DFT results

3C-SiC (space group F-43m) doped with 3.0×10²¹ cm⁻³ Ti occupying 6.25% of the C sites, neutral dopant in a 3m configuration, repeated periodically, cell clamped at the dopant-free r2SCAN lattice / DFT-r2SCAN (remark: not checked against measurements) / (Δa/a)/N_dopant 4.48 Å3 / calculated bandgap shift caused solely by the dopants' lattice strain 0.026 eV
In2O3 (cubic, Ia-3) with 6.25% B occupancy of the In sublattice (1.9×10²¹ cm⁻³), periodic array of neutral dopants, site beside 6 O, at the undoped r2SCAN lattice, site symmetry 1 / DFT-r2SCAN (remark: not checked against measurements; another form is close in energy, and other methods may prefer it) / (Δa/a)/N_dopant -1.47 Å3 / calculated bandgap shift caused solely by the dopants' lattice strain 0.048 eV